DFT results

B2 AlSc by r²SCAN -> volume 19.1 A^3/atom
tetragonal AlHgLi2 in P4/mmm by r²SCAN, for the best-conducting or the mean polarisation -> lowest plasmon resonance energy (max-conductivity or avg. polarization) 10.69 eV
ZnGeI2F2 in C2 by HSE06 -> calculated min. direct gap 3.93 eV
alpha-molybdenum monoboride by r²SCAN -> magnetic moment 0.00 μB/atom
monoclinic TaTiInO6 in P2_1/c by r²SCAN -> clamped-ion dielectric permittivity ε(∞) 5.03, lowest zone-centre optical mode frequency 72 cm^-1, top of the phonon spectrum at Γ with the LO–TO correction applied 850 cm^-1, mean polar phonon frequency 231 cm^-1
ThZrCo2Ge4 in Immm by r²SCAN -> charge-current spin polarization Pj (majority spin positive) 0.0 %, minimum directional plasma frequency 2.10 eV, highest Drude plasma frequency along any direction 3.15 eV, ρλ 24.3 10⁻¹⁶ Ω m², ρλ along the best axis 19.1 10⁻¹⁶ Ω m², resistivity × electron MFP, worst axis 33.8 10⁻¹⁶ Ω m²
orthorhombic lithium zinc vanadate (LiZnVO4) in Cmcm by r²SCAN -> E_form -2.30 eV/atom
SrPtP in P63/mmc by linear response in PBEsol -> electron-phonon coupling strength 0.65
orthorhombic Ti2CN in Pmmn by r²SCAN -> E_form -1.48 eV/atom
Ba2PtTiO6 in Fm-3m by HSE06 -> E_form -2.37 eV/atom
hexagonal AgSc4C2I in P-6m2 by PBEsol -> electrical resistivity of a square nanowire 8 nm wide at 300 K 58.8 uOhm cm
La2MgHfO6 in P21/c by r²SCAN -> magnetic moment 0.00 μB/atom